First-principles data

LDA predicts that Al4AsTe3 in I4/mmm has a calculated band gap of 0.00 eV.

HSE06 gives CsK2RbAu2P2 in Pm (biaxially strained by +2% in the (001) plane) a maximum first-shell bond length around rubidium of 4.102 Å and a strain along the (001) plane normal of -2.230 %.